First-principles data

Crystal	Symmetry	Method	ΔE_mix vs. P2/m Rb2KInBr4 and P2/m Rb2KInI4 [meV/atom]
InKRb2I2Br2	P2/m, monoclinic	LAK	21.37